Simulation summary

Crystal & Symmetry & System & experiment & Method & Result \\
\hline
chalcopyrite silver gallium ditelluride & - & Ta substituting for Ag, 1-in-8 replacement & undoped AgGaTe2 (chalcopyrite, I-42d): band gap 1.35 eV & HSE & theoretical widest band gap in the vicinity of the Fermi level 0.585 eV; theoretical electronic gap between occupied and empty levels 0.000 eV \\
hexagonal zirconium(IV) selenide & P6$_{3}$mc & nanosheet, 1-layer-thick film & - & HSE12 & effective mass of electrons 0.39 mₑ \\